DFT results

formula  symmetry  system  theory  remark  result
titanium tantalum germanide (Ti2TaGe2)  P4/mbm  (100)-oriented surface, film thickness 10.2 Å  r2SCAN+D3(BJ)-ATM  -  density of electronic states g(E) within roughly 0.2 eV on either side of the Fermi level 0.774 states/eV per atom
intermetallic Zr2NbBi  P4/mmm  (110)-oriented surface, film thickness 7.8 Å  AM05  -  density of electronic states g(E) within roughly 0.2 eV on either side of the Fermi level 1.135 states/eV per atom
Sc2SbTe  R-3m  (11-20)-oriented surface, film thickness 4.1 Å  HISS  -  density of electronic states g(E) within roughly 0.2 eV on either side of the Fermi level 0.659 states/eV per atom
intermetallic Sc2Pt2Ga3Al  Cm  (010)-oriented surface, film thickness 4.2 Å  r2SCAN  -  density of electronic states g(E) within roughly 0.2 eV on either side of the Fermi level 0.689 states/eV per atom
intermetallic Sc2RuCo  Fm-3m  -  HSE06  -  density of electronic states g(E) within roughly 0.2 eV on either side of the Fermi level 0.436 states/eV per atom; ⟨v_F⟩ 7.343 10⁵ m/s
Y2Pt2In  P4/mbm  (100) surface, 3.8 Å film  PBEsol  doubtful  density of electronic states g(E) within roughly 0.2 eV on either side of the Fermi level 0.922 states/eV per atom
intermetallic Au4Cu5Zn  -  (100) slab, film thickness ~13 Å, plane indexed on the ordered lattice, Pt replacing the outermost Au atoms  HSE06  -  density of electronic states g(E) within roughly 0.2 eV on either side of the Fermi level 0.241 states/eV per atom
Cr2GaN  R3m  (11-20) surface, 4.2 Å film  GAM  doubtful: the cells may be in different spin or electronic states, so their differences needn't come from the stated change  density of electronic states g(E) within roughly 0.2 eV on either side of the Fermi level 0.647 states/eV per atom; spin polarization near the Fermi level 43.33 %
intermetallic Ir2CoZn  R3m  (11-20)-oriented surface, film thickness 6.7 Å  PBEsol  -  density of electronic states g(E) within roughly 0.2 eV on either side of the Fermi level 1.157 states/eV per atom; spin polarization near the Fermi level -18.65 %; maximum site-projected spin moment 1.775 μ_B
intermetallic HoAu2In  Fm-3m  -  HSE06  -  density of electronic states g(E) within roughly 0.2 eV on either side of the Fermi level 1.219 states/eV per atom; spin polarization near the Fermi level -67.82 %; maximum site-projected spin moment 3.333 μ_B
B11 TiAg  -  -  r2SCAN  doubtful  density of electronic states g(E) within roughly 0.2 eV on either side of the Fermi level 0.497 states/eV per atom; ⟨v_F⟩ 2.739 10⁵ m/s
Al5Se8  -  (001) film, about 10 Å thick, with Te for the outermost Se  LDA  doubtful  density of electronic states g(E) within roughly 0.2 eV on either side of the Fermi level 0.252 states/eV per atom
CsCuF3  I4/mcm  -  rev-vdW-DF2  -  density of electronic states g(E) within roughly 0.2 eV on either side of the Fermi level 0.193 states/eV per atom
intermetallic Fe3Pt2  -  (001) slab, around 9 Å thick, {100} surface in the parent cubic setting, substitutional Mn on the outermost Fe sites  LDA  -  density of electronic states g(E) within roughly 0.2 eV on either side of the Fermi level 1.123 states/eV per atom; spin polarization near the Fermi level -34.07 %; maximum site-projected spin moment 3.575 μ_B
manganese cobalt telluride (MnCoTe2)  P-4m2  two-dimensional structure, 1-layer  LDA  -  density of electronic states g(E) within roughly 0.2 eV on either side of the Fermi level 0.964 states/eV per atom
zirconium platinum germanide (ZrPtGe)  P6_3mc  (11-20)-oriented surface, film thickness 8.6 Å  LDA  -  density of electronic states g(E) within roughly 0.2 eV on either side of the Fermi level 0.539 states/eV per atom
intermetallic TaNb8  I4/mmm  -  PBEsol  -  density of electronic states g(E) within roughly 0.2 eV on either side of the Fermi level 1.443 states/eV per atom; G_VRH 33.69 GPa; Young's modulus E in the Hill approximation 95.28 GPa; C11 267.0 GPa; C12 145.4 GPa; C13 142.8 GPa
intermetallic V5Ru6Zn  Cmmm  (010)-oriented surface, film thickness 18.9 Å  r2SCAN  -  density of electronic states g(E) within roughly 0.2 eV on either side of the Fermi level 0.871 states/eV per atom
barium nickel ruthenium germanide (BaNiRuGe2)  I-4m2  -  r2SCAN+rVV10  -  density of electronic states g(E) within roughly 0.2 eV on either side of the Fermi level 0.302 states/eV per atom
intermetallic Ta2Mo3  P4/mmm  (110)-oriented surface, film thickness 6.7 Å  PBEsol  -  density of electronic states g(E) within roughly 0.2 eV on either side of the Fermi level 1.065 states/eV per atom
silver sulfide (AgS2)  Pa-3  (001)-oriented surface, film thickness 15.3 Å  HSE06  -  density of electronic states g(E) within roughly 0.2 eV on either side of the Fermi level 0.393 states/eV per atom
intermetallic TaNb2  I4/mmm  (001)-oriented surface, film thickness 14.8 Å  rev-vdW-DF2  -  density of electronic states g(E) within roughly 0.2 eV on either side of the Fermi level 1.139 states/eV per atom
Zr3S3Se2Te  Cm  two-dimensional structure, 2L  rev-vdW-DF2  -  density of electronic states g(E) within roughly 0.2 eV on either side of the Fermi level 0.173 states/eV per atom
intermetallic AuCuSn2  R-3  (11-20)-oriented surface, film thickness 7.3 Å  HSE06  doubtful  density of electronic states g(E) within roughly 0.2 eV on either side of the Fermi level 0.477 states/eV per atom
BaCu2Si  P63/mmc  (10-10) surface, 3.6 Å film  MGGAC  doubtful  density of electronic states g(E) within roughly 0.2 eV on either side of the Fermi level 0.391 states/eV per atom
lanthanum rhodium silicide (LaRh2Si2)  I4/mmm  (100)-oriented surface, film thickness 8.2 Å  WC  -  density of electronic states g(E) within roughly 0.2 eV on either side of the Fermi level 0.511 states/eV per atom
CoPdSb2  P-3m1  -  PBEsol  -  density of electronic states g(E) within roughly 0.2 eV on either side of the Fermi level 0.604 states/eV per atom; ⟨v_F⟩ 5.095 10⁵ m/s; G_VRH 53.03 GPa; Young's modulus E in the Hill approximation 140.8 GPa; C11 198.8 GPa; C12 112.8 GPa
tungsten tantalum arsenide (WTaAs3)  C2/m  (100)-oriented surface, film thickness 16.6 Å  HSE12s  -  density of electronic states g(E) within roughly 0.2 eV on either side of the Fermi level 0.378 states/eV per atom
magnesium platinum palladium boride (Mg2Pt4Pd2B)  -  (101) slab, around 9 Å thick, {111} surface in the parent cubic setting, substitutional Hg on the outermost Mg sites  PBEsol  doubtful  density of electronic states g(E) within roughly 0.2 eV on either side of the Fermi level 0.572 states/eV per atom
iron arsenide (Fe3As)  P6_3/mmc  -  HSE06  -  density of electronic states g(E) within roughly 0.2 eV on either side of the Fermi level 0.291 states/eV per atom; spin polarization near the Fermi level -27.40 %; maximum site-projected spin moment 3.021 μ_B
intermetallic Fe2Pd6Ag  C2/m  (001)-oriented surface, film thickness 7.6 Å  HSE12s  -  density of electronic states g(E) within roughly 0.2 eV on either side of the Fermi level 0.273 states/eV per atom; spin polarization near the Fermi level -17.52 %; maximum site-projected spin moment 3.692 μ_B
intermetallic VNiGa  P-6m2  -  HSE06  -  density of electronic states g(E) within roughly 0.2 eV on either side of the Fermi level 0.366 states/eV per atom; ⟨v_F⟩ 1.703 10⁵ m/s